DFT results

At the ωB97M-V//r²SCAN+rVV10 level, phenol adsorbed on methylated amorphous SiO2 (a model of SiOCH), with 2.8 Si-CH3 and 1.4 OH per nm² (1.45 nm² cell) (remark: not checked against measurements; one patch of a glass that a learned potential made; the slab may have a lower form) shows a molecular adsorption energy (negative if bound) of -0.89 eV.